When MoO₄W (space group P-6m2) (+2% biaxial strain in (0001), no Poisson relaxation) is calculated with HSEsol, the computed electronic band gap is 0.64 eV.

When O₃Pb₂ (space group Cmcm) is calculated with HSE06@PBE, the computed electronic band gap is 1.62 eV.